Calculated properties

PET-MAD-S 1.6 (machine-learned potential) run on trigonal In₄Al₂PSb₅ in #156 finished: bulk modulus = 48 GPa
PBEsol run on InGa5As3Sb3 in P3m1 finished: bulk modulus = 57 GPa
PET-OMAD-S (machine-learned potential) run on CsKLi2ZrSe4 in P2 finished: bulk modulus = 15 GPa
PET-OMAD-S (machine-learned potential) run on Sr3AlO in Pm-3m finished: bulk modulus = 42 GPa
PBEsol run on tetragonal TiRh₄Zn₂Ga in #123 finished: bulk modulus = 214 GPa
PBEsol run on MgIr4Zn2Ga in P4/mmm finished: bulk modulus = 216 GPa
PET-MAD-S 1.6 (machine-learned potential) run on monoclinic Pb₂Cd₂SSe₃ in #6 finished: bulk modulus = 58 GPa
PET-MAD-S 1.6 (machine-learned potential) run on monoclinic Sc₂InGa₂N₅ in #12 finished: bulk modulus = 207 GPa